crystal & space group & system & method & remark & result & experimental value \\
\hline
CdZnN₄F₄ & C2/m & - & rVV10 & doubtful: the cell isn't fully relaxed & electron effective mass 0.81 m₀ & - \\
high-temperature hexagonal Al₂BaO₄ & - & applied [11̄00]–[0001] shear of +5.4% & GGA-PBEsol & - & frequency of the lowest Γ-point optical mode (negative values denote imaginary frequencies) 51.56 cm⁻¹; average electronic part of the relative permittivity 3.069; n∞ (orientational average) 1.752 & unstrained Al2BaO4 (P63): refractive index = 1.683 (at 589 nm) \\
Zn₂AgCuRb₂Se₄ & C2/m & -2.4% [100] uniaxial strain, lateral dimensions fixed & r²SCAN & - & frequency of the lowest Γ-point optical mode (negative values denote imaginary frequencies) 21.77 cm⁻¹; average electronic part of the relative permittivity 5.103; n∞ (orientational average) 2.259 & - \\
La₂Y₂PSbBi₂ & P2/m & biaxial ε∥ = +1.2%, (100) plane & DFT-LDA & - & V/N 29.8 Å³ per atom & - \\
NbTa₂GeSi₅ & C2 & - & OFR2 & doubtful: it includes the strain energy of another functional's geometry & enthalpy of formation -0.43 eV atom⁻¹ & - \\
AlCo₂Ge₂ & P3̄m1 & - & r²SCAN & - & ρλ along the c-axis 21.54 10⁻¹⁶ Ω m² & - \\
BeMgGe₂P₄ & I4̄ & - & r²SCAN & without LO-TO splitting & highest optical phonon frequency at Γ 521 cm⁻¹ & - \\
Zn₂SSe & P3m1 & external pressure of 2 GPa & PET-MAD-S 1.6+D3(BJ) (machine-learned potential) & - & V/N 20.3 Å³ per atom & - \\
BiIn₂Pt₄Ti₄Sb & I4̄ & under uniaxial strain of +1.5% in the [110] direction & r²SCAN & - & total energy per atom referenced to zero strain 2.106 meV atom⁻¹; uniaxial normal stress (compression negative) 2.249 GPa & - \\
Zn₂SrBa₃P₂Sb₂ & Pm & - & MGGAC & - & calculated E_gap 0.96 eV & - \\
WTiP & Pmmn & - & GGA-PBEsol & - & bulk modulus B 215 GPa & - \\
InScN₂ & R3m & - & TM & - & calculated E_gap 0.91 eV & - \\
Al₃La₂Ge & Pmm2 & - & GGA-PBEsol & - & electron-phonon coupling constant λ 0.357; electronic mean free path at room temperature 5.929 nm & - \\
CuYTe₂ & P3̄m1 & - & r²SCAN & - & enthalpy of formation -0.98 eV atom⁻¹ & - \\
NbRh4Al5 & P4/mmm & - & GGA-PBEsol & - & frequency of the lowest Γ-point optical mode (negative values denote imaginary frequencies) 78.04 cm⁻¹; 300 K lattice-scattering resistivity in the basal plane 11.24 μΩ·cm; phonon contribution to the c-axis resistivity at room temperature 14.75 μΩ·cm; electron-phonon coupling constant λ 0.197; electronic mean free path at room temperature 19.13 nm & - \\
ZnCaAsF & P4/nmm & - & rev-vdW-DF2 & doubtful & directionally averaged hole effective mass (harmonic mean) 0.350 m₀ & - \\
LiHIBr & Cm & - & GGA-PBEsol & - & V/N 25.5 Å³ per atom & - \\
Ni₄Mn₃Co & P4/mmm & - & GGA-PBEsol & not the ground state & total magnetic moment per atom 0.96 μ_B/atom & - \\
Zn₃PtBa & I4mm & - & r2SCAN+SOC & - & V/N 21.3 Å³ per atom & - \\
Ag₃Cd₂ & Immm & under uniaxial strain of -1.5% in the [001] direction & GGA-PBEsol & - & density of states within about 0.2 eV of the Fermi energy 0.272 states/eV per atom; total energy per atom referenced to zero strain 1.086 meV atom⁻¹; uniaxial normal stress (compression negative) -1.203 GPa & - \\
AcAgOSe & P4/nmm & +1% biaxial strain in the (110) plane & HLE17 & - & calculated minimum direct energy gap 1.878 eV & - \\
KS₈ & I4̄m2 & - & r2SCAN+D4 & - & density of states within about 0.4 eV of the Fermi energy 0.370 states/eV per atom & - \\
GaZnIrSr & R3m & - & r²SCAN & - & 300 K lattice-scattering resistivity in the basal plane 23.43 μΩ·cm; phonon contribution to the c-axis resistivity at room temperature 242.5 μΩ·cm; electron-phonon coupling constant λ 0.530; electronic mean free path at room temperature 5.341 nm & - \\
RbZnSb & P-6m2 & on the lattice of RbZnAs & r²SCAN & - & mean nearest-neighbor separation 2.852 Å; average of the 3 shortest interatomic distances from the Sb site 2.441 Å & - \\